HSE06 gives Sc at the Hf position in ordered Hf<sub>0.5</sub>Zr<sub>0.5</sub>O<sub>2</sub> (space group Pc) (ordered alloy structure) (remark: the host may rearrange around Sc_Hf(+1); shallow levels aren't counted) a most positive stable net charge of 1 e. r2SCAN+rVV10 gives the (010) face of Sc<sub>2</sub>Te<sub>3</sub> (space group Immm) (Sc<sub>2</sub>Te<sub>3</sub> termination above Sc<sub>2</sub>Te<sub>3</sub>, from the bulk band edges) an electron affinity (EA) of 4.52 eV. HSE06 predicts that the (10-11) surface of Sr14Al8Ge3 (space group R-3) (ending in half a plane of Sr over Sr, from the bulk band edges) has a valence band maximum below the vacuum level of 2.97 eV. r²SCAN predicts that the (0001) face of As<sub>2</sub>Mg<sub>2</sub>Zn (space group P3m1) (half a plane of Mg termination above As) has a mean surface energy γ of 0.69 J/m^2 and a mean direction-averaged surface stress (tensile positive) of -1.7 N/m.